Simulation summary

crystal; theory; remark; result
a single Mg adatom on bare CoSi2(111), ending in a Si-Co-Si trilayer; transition-state theory on RPBE with r2SCAN+rVV10's prefactor; the same calculation in r2SCAN+rVV10 missed its lab check on barriers; "k_hop per path along the easiest direction (T = 25 °C) 3.2 s⁻¹; k_hop per path along the easiest direction (T = 100 °C) 980 s⁻¹; k_hop per path along the easiest direction (T = 250 °C) 670000 s⁻¹; k_hop per path along the easiest direction (T = 400 °C) 2.5e+07 s⁻¹"
a single Al adatom on Mo(110) under 3% of biaxial tension; transition-state theory on r2SCAN+rVV10; not checked against measurements; "k_hop per path along the easiest direction (T = 25 °C) 15000 s⁻¹; k_hop per path along the easiest direction (T = 100 °C) 760000 s⁻¹; k_hop per path along the easiest direction (T = 250 °C) 6.5e+07 s⁻¹; k_hop per path along the easiest direction (T = 400 °C) 7.6e+08 s⁻¹"
a single Cr adatom on Ag(100); transition-state theory on RPBE with r2SCAN+rVV10's prefactor; the same calculation in r2SCAN+rVV10 missed its lab check on barriers; "k_hop per path along the easiest direction (T = 25 °C) 130000 s⁻¹; k_hop per path along the easiest direction (T = 100 °C) 4.1e+06 s⁻¹; k_hop per path along the easiest direction (T = 250 °C) 2.1e+08 s⁻¹; k_hop per path along the easiest direction (T = 400 °C) 1.8e+09 s⁻¹"
S_1 on Rh(110); transition-state theory on r2SCAN+rVV10 with PBEsol's prefactor; "this method missed its lab check on barriers; the slab's magnetism may be an artefact"; "k_hop per path along the easiest direction (T = 25 °C) 160000 s⁻¹; k_hop per path along the easiest direction (T = 100 °C) 4.1e+06 s⁻¹; k_hop per path along the easiest direction (T = 250 °C) 1.7e+08 s⁻¹; k_hop per path along the easiest direction (T = 400 °C) 1.3e+09 s⁻¹"
isolated Fe adatom on monolayer-H-covered diamond(111), one H bonded to each top C atom; transition-state theory on PBEsol; "the same calculation in r2SCAN+rVV10 missed its lab check on barriers; the prefactor is assumed, and may be tenfold off; only a scale, as the barrier is under 3 kT"; "k_hop per path along the easiest direction (T = 25 °C) 3.9e+12 s⁻¹; k_hop per path along the easiest direction (T = 100 °C) 5.4e+12 s⁻¹; k_hop per path along the easiest direction (T = 250 °C) 8.4e+12 s⁻¹; k_hop per path along the easiest direction (T = 400 °C) 1.1e+13 s⁻¹"
isolated Ir atom adsorbed on bare α-SiO2(0001) terminated by Si–O–Si siloxane bridges; transition-state theory on HSE06//r2SCAN+rVV10 with r2SCAN+rVV10's prefactor; "the same calculation in r2SCAN+rVV10 missed its lab check on barriers; it may desorb before it hops"; "k_hop per path along the easiest direction (T = 25 °C) 0.0084 s⁻¹; k_hop per path along the easiest direction (T = 100 °C) 8.3 s⁻¹; k_hop per path along the easiest direction (T = 250 °C) 22000 s⁻¹; k_hop per path along the easiest direction (T = 400 °C) 1.7e+06 s⁻¹"
individual Cu adatom on Pt(111) in the presence of 0.25 ML of coadsorbed I; transition-state theory on r2SCAN+rVV10; "not checked against measurements; the program warned about an electronic state; the slab's magnetism may be an artefact; the added element's arrangement is assumed; the prefactor is assumed, and may be tenfold off"; "k_hop per path along the easiest direction (T = 25 °C) 2.3e+06 s⁻¹; k_hop per path along the easiest direction (T = 100 °C) 5.6e+07 s⁻¹; k_hop per path along the easiest direction (T = 250 °C) 2.3e+09 s⁻¹; k_hop per path along the easiest direction (T = 400 °C) 2e+10 s⁻¹"
C_1 on Zn(0001); transition-state theory on r2SCAN+rVV10; "this method missed its lab check on barriers; the adatom is partly embedded, or the surface buckles under it; the prefactor is assumed, and may be tenfold off"; "k_hop per path along the easiest direction (T = 25 °C) 210000 s⁻¹; k_hop per path along the easiest direction (T = 100 °C) 8.3e+06 s⁻¹; k_hop per path along the easiest direction (T = 250 °C) 6e+08 s⁻¹; k_hop per path along the easiest direction (T = 400 °C) 6.9e+09 s⁻¹"
isolated Ni_ad on Ti(0001) (biaxial tension, ε = 1.5%); transition-state theory on RPBE; "not checked against measurements; the adatom is metastable, as it's lower once it enters or rearranges the surface; the prefactor is assumed, and may be tenfold off"; "k_hop per path along the easiest direction (T = 25 °C) 1.9e+10 s⁻¹; k_hop per path along the easiest direction (T = 100 °C) 7.6e+10 s⁻¹; k_hop per path along the easiest direction (T = 250 °C) 4e+11 s⁻¹"
a single Sn adatom on Ta(100); transition-state theory on RPBE with r2SCAN+rVV10's prefactor; the same calculation in r2SCAN+rVV10 missed its lab check on barriers; "k_hop per path along the easiest direction (T = 25 °C) 3.5e-13 s⁻¹; k_hop per path along the easiest direction (T = 100 °C) 3.7e-08 s⁻¹; k_hop per path along the easiest direction (T = 250 °C) 0.020 s⁻¹; k_hop per path along the easiest direction (T = 400 °C) 30 s⁻¹"
a single Sn adatom on Ir(100); transition-state theory on r2SCAN+rVV10; this method missed its lab check on barriers; "k_hop per path along the easiest direction (T = 25 °C) 0.90 s⁻¹; k_hop per path along the easiest direction (T = 100 °C) 290 s⁻¹; k_hop per path along the easiest direction (T = 250 °C) 200000 s⁻¹; k_hop per path along the easiest direction (T = 400 °C) 7.8e+06 s⁻¹"
a single Au adatom on Al(111) under 1.5% of biaxial tension; transition-state theory on r2SCAN+rVV10; not checked against measurements; "k_hop per path along the easiest direction (T = 25 °C) 9.4e+09 s⁻¹; k_hop per path along the easiest direction (T = 100 °C) 2.6e+10 s⁻¹"
isolated Sb adatom on clean β-Si3N4(0001); transition-state theory on r2SCAN+rVV10; "this method missed its lab check on barriers; the surface is metastable, as it has a lower form"; "k_hop per path along the easiest direction (T = 25 °C) 3.3e-14 s⁻¹; k_hop per path along the easiest direction (T = 100 °C) 6.3e-09 s⁻¹; k_hop per path along the easiest direction (T = 250 °C) 0.0067 s⁻¹; k_hop per path along the easiest direction (T = 400 °C) 15 s⁻¹"
single W adatom on the Ru_0.75Cr_0.25 top layer of Ru(0001); transition-state theory on PBEsol; "not checked against measurements; the added element's arrangement is assumed"; "k_hop per path along the easiest direction (T = 25 °C) 0.14 s⁻¹; k_hop per path along the easiest direction (T = 100 °C) 66 s⁻¹; k_hop per path along the easiest direction (T = 250 °C) 72000 s⁻¹; k_hop per path along the easiest direction (T = 400 °C) 3.4e+06 s⁻¹"
one Pt adatom on the Au(111) surface biaxially compressed by 3%; transition-state theory on r2SCAN+rVV10; "not checked against measurements; only a scale, as the barrier is under 3 kT"; "k_hop per path along the easiest direction (T = 25 °C) 1.5e+11 s⁻¹; k_hop per path along the easiest direction (T = 100 °C) 2.5e+11 s⁻¹; k_hop per path along the easiest direction (T = 250 °C) 4.6e+11 s⁻¹; k_hop per path along the easiest direction (T = 400 °C) 6.4e+11 s⁻¹"
isolated Al_ad on Cu(110) (biaxial tension, ε = 1.5%); transition-state theory on r2SCAN+rVV10; not checked against measurements; "k_hop per path along the easiest direction (T = 25 °C) 1.6e+09 s⁻¹; k_hop per path along the easiest direction (T = 100 °C) 7.3e+09 s⁻¹; k_hop per path along the easiest direction (T = 250 °C) 4.2e+10 s⁻¹; k_hop per path along the easiest direction (T = 400 °C) 1.1e+11 s⁻¹"